Ni$_{7}$GaO$_{12}$(0001) (No. 146), slab: large by RPBE → energy of adsorption of OH (GGA-RPBE) 0.18 eV, energy of adsorption of OOH (GGA-RPBE) 3.65 eV, ΔE_OH* − ΔE_OOH* calculated with RPBE -3.47 eV